Calculated properties

## RaSr<sub>2</sub>Ca in P4/mmm
linear response in PBEsol results
λ<sub>ep</sub>: 0.19

## lanthanum trialuminide in Pm-3m
linear response in PBEsol results
λ<sub>ep</sub>: 0.44

## CaCoPt<sub>2</sub>Si<sub>2</sub> in Cmmm
linear response in PBEsol results
λ<sub>ep</sub>: 0.36

## Sc3TlB in Pm-3m
linear response in PBEsol results
λ<sub>ep</sub>: 0.73

## ThAsS in P4/nmm
linear response in PBEsol results
λ<sub>ep</sub>: 0.34

## YNb<sub>4</sub>TcRu<sub>4</sub> in R-3m
linear response in PBEsol results
λ<sub>ep</sub>: 1.21

## Ti<sub>5</sub>Tc<sub>2</sub>Zn in P4/mmm
linear response in PBEsol results
λ<sub>ep</sub>: 0.72

## Nb<sub>2</sub>MoGe in Ama2
linear response in r2SCAN results
λ<sub>ep</sub>: 0.48

## BaIn in Cmcm
linear response in PBEsol results
λ<sub>ep</sub>: 0.25

## Ti<sub>3</sub>ON in R3m
linear response in PBEsol results
λ<sub>ep</sub>: 0.65

## LiRu<sub>2</sub>B<sub>2</sub> in P4/mbm
linear response in PBEsol results
λ<sub>ep</sub>: 0.48

## Rh3TlSn2 in P6/mmm
linear response in PBEsol results
λ<sub>ep</sub>: 0.26